Calculated properties

monoclinic BaSrZrTiO6 [#6]
functional: PBE
average distance from Zr to its 5 nearest neighbors: 2.073 Å

monoclinic ZrTiO4 [#11]
functional: PBEsol
average distance from Zr to its 5 nearest neighbors: 2.033 Å